Simulation summary

When the gas-phase reaction OsO4 → OsO3 + O is calculated with PBE0-D3(BJ), the d<sub>reactant</sub>(Os-O), leaving ligand is 1.686 Å, the Σ(Wiberg-Mayer bond orders) to the leaving ligand is 1.41, the reciprocal of the compliance constant of the bond that breaks is 929 N/m, the atoms-in-molecules (AIM) charge on the leaving ligand in the reactant is -0.72 e and the bond snapping energy (electronic, unrelaxed fragments) is 530 kJ/mol.